MoFe2Ni9 [P4/mmm]; r²SCAN; ρλ along the worst axis 29.5 ×10⁻¹⁶ Ω m²; charge-current spin polarization Pj 32 %
Ca₂Pt₂Ga₃Sn [Cm]; r²SCAN; ρλ along the worst axis 25.4 ×10⁻¹⁶ Ω m²
Ag₄Te₂S [C2/m]; r²SCAN; ρλ along the worst axis 147 ×10⁻¹⁶ Ω m²
BaPd₅Bi₃ [Cmcm]; r²SCAN; ρλ along the worst axis 38.1 ×10⁻¹⁶ Ω m²
Ag₂GaSe₂S [Cc]; r²SCAN; ρλ along the worst axis 45.7 ×10⁻¹⁶ Ω m²
Mn₄RhS₈ [C2/m]; r²SCAN; ρλ along the worst axis 404 ×10⁻¹⁶ Ω m²
LaScPd4 [Cmcm]; r²SCAN; ρλ along the worst axis 37.4 ×10⁻¹⁶ Ω m²
CaLa₃Pt₂ [Pmc2₁]; r²SCAN; ρλ along the worst axis 53.2 ×10⁻¹⁶ Ω m²
MgPtZn [P6̄m2]; r²SCAN; ρλ along the worst axis 19.2 ×10⁻¹⁶ Ω m²
Ca₂PdAu₃Ga₄ [P4̄m2]; r²SCAN; ρλ along the worst axis 56.6 ×10⁻¹⁶ Ω m²
Sc₄AgIn₃ [P4/mmm]; r²SCAN; ρλ along the worst axis 20.0 ×10⁻¹⁶ Ω m²
Ca₂AlSi₂ [Immm]; r²SCAN; ρλ along the worst axis 66.7 ×10⁻¹⁶ Ω m²
TiTa2Ir3 [Cmmm]; r²SCAN; ρλ along the worst axis 15.5 ×10⁻¹⁶ Ω m²
MgTa₂Ru₃ [P4/mmm]; r²SCAN; ρλ along the worst axis 198 ×10⁻¹⁶ Ω m²
CoNiP [Pnma]; r²SCAN; ρλ along the worst axis 30.0 ×10⁻¹⁶ Ω m²
CaY₂Zn [P4/mmm]; r²SCAN; ρλ along the worst axis 67.2 ×10⁻¹⁶ Ω m²
CaPtIn₂ [Cmcm]; r²SCAN; ρλ along the worst axis 22.2 ×10⁻¹⁶ Ω m²
La2GeS [I41/amd]; r2SCAN+rVV10; ρλ along the worst axis 99.6 ×10⁻¹⁶ Ω m²
YPd2Ge2 [P4/nmm]; r²SCAN; ρλ along the worst axis 19.3 ×10⁻¹⁶ Ω m²
EuCd₂Sb₂ [P3̄m1]; r2SCAN+rVV10; ρλ along the worst axis 473 ×10⁻¹⁶ Ω m²; charge-current spin polarization Pj 43 %
Zr₂PtAl₃ [P6₃/mmc]; r²SCAN; ρλ along the worst axis 37.9 ×10⁻¹⁶ Ω m²
Mg4RhPt2Au [R-3m]; r²SCAN; ρλ along the worst axis 9.91 ×10⁻¹⁶ Ω m²
Fe₂NiRh [Cmmm]; r²SCAN; ρλ along the worst axis 8.76 ×10⁻¹⁶ Ω m²; charge-current spin polarization Pj 42 %
YPdAuSi₂ [I4̄m2]; r²SCAN; ρλ along the worst axis 16.7 ×10⁻¹⁶ Ω m²
Mg₃PtAg [Cmcm]; r²SCAN; ρλ along the worst axis 14.8 ×10⁻¹⁶ Ω m²
Sc2Ni3PtGa2 [P3m1]; r²SCAN; ρλ along the worst axis 18.0 ×10⁻¹⁶ Ω m²
Ti₂Zn [Cmcm]; r²SCAN; ρλ along the worst axis 62.0 ×10⁻¹⁶ Ω m²; charge-current spin polarization Pj 21 %
NdRhGe [Pnma]; r²SCAN; ρλ along the worst axis 26.3 ×10⁻¹⁶ Ω m²
Sr₂Pt₄In₃Bi [P4̄m2]; r²SCAN; ρλ along the worst axis 64.5 ×10⁻¹⁶ Ω m²
Ba₂GaSn₃ [Pmm2]; r²SCAN; ρλ along the worst axis 42.6 ×10⁻¹⁶ Ω m²
Ta₃GeC₂ [P6₃/mmc]; r²SCAN; ρλ along the worst axis 15.1 ×10⁻¹⁶ Ω m²
CaMg₃In₂ [C2/m]; r²SCAN; ρλ along the worst axis 26.2 ×10⁻¹⁶ Ω m²